Calculated properties

| Formula | Case | Functional | Remark | Transition-state destabilization relative to the clean surface, both energies referenced to the gas (positive = less stable) [eV] |
|---|---|---|---|---|
| reaction MoO2(acac)2* → MoO2(CH3C(O)CHC(CH2)O)(acac)* + H* on Mo(321) precovered with 5.4 Si per nm² | 1.67 nm² cell, acac: acetylacetonate | RPBE//rev-vdW-DF2 | the clean surface was searched harder than the layer; it binds differently on the clean surface | 2.90 |
| reaction Ru(C2H5)Cp(CO)2* → Ru(C2H4)Cp(CO)2* + H* on Ru(10-15) precovered with 1.8 (Cp) per nm² | periodic surface cell of 1.69 square nanometres | optB88-vdW//rev-vdW-DF2 | the same calculation in rev-vdW-DF2 missed its lab check on clean surfaces' barriers; the barrier may be far too high, as the path may not begin at the reactant's lowest pose; it binds differently on the clean surface | 0.18 |
| reaction Ir(EtCp)(cod)* → Ir(cyclo[C(CHCH3)CHCHCHCH])(cod)* + H* on Ir(111) precovered with 3.7 CO per nm² | 1.61 nm² cell, cod: 1,5-cyclooctadiene | rev-vdW-DF2 | this method missed its lab check on clean surfaces' barriers; it binds differently on the clean surface | 0.00 |
| H2* → 2 H* on NH-precovered Rh(111) (7.9 NH/nm²) | periodic surface cell of 1.01 square nanometres | optB88-vdW//rev-vdW-DF2 | the same calculation in rev-vdW-DF2 missed its lab check on clean surfaces' barriers; the layer rearranges into a higher form than its reference, and a lower one may exist; it binds differently on the clean surface | 0.71 |
| reaction OH* → H* + O* on Ni/Si-terminated NiSi(111) precovered with 13.0 O per nm² | periodic surface cell of 1.16 square nanometres | r2SCAN+rVV10//rev-vdW-DF2 | the same calculation in rev-vdW-DF2 missed its lab check on clean surfaces' barriers; the layer has a lower arrangement that the search missed; the surface itself rearranges; the layer rearranges into a lower form than its reference; may include a further rebuilding of the surface | -0.32 |
| elementary step SiH3SiH2* → SiH3* + SiH2* on Ru/Si-terminated RuSi(110) in the CsCl structure, precovered with 8.2 Si nm⁻² | periodic surface cell of 0.97 square nanometres | RPBE//rev-vdW-DF2 | the clean surface's value is doubtful | 0.96 |
| adsorbed RuCl2(CO)3 reacting with adsorbed H to give adsorbed RuCl(CO)3 plus adsorbed HCl on the Al-terminated (100) surface of RuAl precovered with 13.0 H per nm² | periodic surface cell of 1.07 square nanometres | optB88-vdW//rev-vdW-DF2 | the same calculation in rev-vdW-DF2 missed its lab check on clean surfaces' barriers; only an estimate, as no saddle converged; the clean surface's value is doubtful | 0.07 |
| the reaction CH2CHCHN(CH2)CH2* → CH2NCH2* + CH2CHCH* on Si-terminated NiSi2(111) precovered with 7.8 O per nm² | 1.15 nm² cell | RPBE//rev-vdW-DF2 | the layer has a lower arrangement that the search missed; the surface itself rearranges; counts from the reactant's rearranged layer; the search may have missed a lower arrangement of the layer; may include a further rebuilding of the surface | 1.00 |